First-principles data

Task: estimate the DFT (r2SCAN) result for Mg2 O1 Ra1 S2 (No. 71).
Answer: theoretical density 4.684 g/cm3, average distance from each atom to its closest neighbor 2.349 angstrom, a 4.331 angstrom, lattice constant b 5.090 angstrom, lattice parameter c 11.41 angstrom and mean O-site bond distance (CN = 2) 1.910 angstrom